Computed values

interstitial Pt in amorphous Ir45Ta55, inserted into the largest voids, then relaxed, average over sites by r²SCAN (remark: a learned potential made the glass) → net atomic charge of Pt at its resting site from Bader analysis -1.29 e, atoms-in-molecules (AIM) volume of Pt at its stable site 19.3 Å³, magnetic moment of Pt at rest 0 Bohr magnetons, minimum interatomic distance to Pt at its resting site 2.56 Å
ditantalum nitride (Ta2N) (P-31m, No. 162), diffusion of interstitial platinum by r²SCAN → Bader charge of Pt in the lowest-energy configuration -1.86 e, local magnetic moment on Pt in the most stable configuration 0 Bohr magnetons, ΔV_rel (ground state) 22.4 Å³, d_min(Pt-Ta) in the lowest-energy configuration 2.38 Å
bare Pt(111), surface Pt atom (bonded to 9 Pt, and to As of the adsorbate; 0.1 Å above the adsorbate-free surface's top heavy atom) beside intact adsorbed AsH3, coverage 0.94 per nm² by r2SCAN on r2SCAN+rVV10 geometries (remark: at best metastable, as a reacted form is lower) → Bader charge on Pt in the ground state -0.15 e, Bader charge on core-ionised Pt, counting the hole's positive charge -0.08 e
bare Al(111), Pt atom (in C8H13Pt; bonded to 7 C, and to Al of the surface) of the adsorbed product of the step Pt(MeCp)Me3 → Pt(MeCp)Me2* + Me*, coverage 0.91 per nm² by r2SCAN on r2SCAN+rVV10 geometries (remark: the product may have lower forms) → Bader charge on Pt in the ground state -0.17 e, Bader charge on core-ionised Pt, counting the hole's positive charge -0.02 e, extra electrons in the adsorbate's Bader volumes with the core hole relative to the ground state (overestimate of charge transfer) 0.56
Pt_i in a-SiCN:H ([H] = 39 at.%), for q = -1, averaged over cells with only the lowest-energy site of each counted by r²SCAN (remark: the glass is a bond-switching model) → Bader effective charge of Pt, positive for electron loss -1.00 e, spin moment of the whole cell (N↑ − N↓) 1 Bohr magnetons
titanium diboride (TiB2) (P6/mmm, No. 191), diffusion of interstitial platinum by r²SCAN → Bader charge on Pt at the saddle point -1.07 e, magnetic moment of Pt at the transition state 0 Bohr magnetons, transition-state relaxation volume 27.3 Å³, shortest Pt–B separation in the transition-state geometry 1.98 Å, shortest Pt–Ti separation in the transition-state geometry 2.12 Å
titanium monosilicide (TiSi) (Pnma, No. 62), platinum diffusion by exchange with a vacancy, replacing silicon, paired with a silicon vacancy, with b < c < a by r²SCAN → Bader charge on Pt at the saddle point -2.28 e, magnetic moment of Pt at the transition state 0.01 Bohr magnetons, transition-state relaxation volume 11.1 Å³, shortest Pt–Si separation in the transition-state geometry 2.38 Å, shortest Pt–Ti separation in the transition-state geometry 2.46 Å
Pt substituted at the W position in non-crystalline Ru46W28N26, mean value over the sites sampled by r²SCAN (remark: a learned potential made the glass) → Bader effective charge of Pt, positive for electron loss -0.30 e, V_Bader(Pt) 16.9 Å³, magnetic moment of Pt 0 Bohr magnetons, nearest-neighbor distance of Pt 2.17 Å
an extra Pt atom in amorphous Zr41Si11N48, relaxed from the largest voids, mean over sites by r²SCAN (remark: a learned potential made the glass) → atoms-in-molecules (AIM) charge on Pt at the saddle of the easiest diffusion jump -1.43 e, Bader atomic volume of Pt at the saddle point of the lowest-barrier jump 26.7 Å³, magnetic moment on Pt at the transition state for the lowest-energy-barrier hop 0 Bohr magnetons, shortest interatomic distance to Pt at the saddle point of the minimum-barrier jump 2.27 Å